r²SCAN predicts that NbW7 (space group #123) has a volumetric mass density of 17.77 g/cm^3, an E_compound − E_competing phases of 2 meV per atom, a crystal binding energy relative to isolated atoms of 7.81 eV per atom and a density of states at the Fermi level of 0.32 per eV per atom.